First-principles data

Calculations on hexagonal Sb3Se4 [P63/m] with PBEsol yield a lowest q = 0 optical phonon frequency ν_opt (minus sign if imaginary) of -61.96 1/cm.